Computed values

## Rb2PdHg2Cl8 (C2/m), +1.5% shear strain between [010] and [001]
DFT-HSE06 results
computed direct band gap: 3.392 eV

## Mg$_7$S$_3$Te$_4$ (Imm2)
HISS results
computed direct band gap: 2.937 eV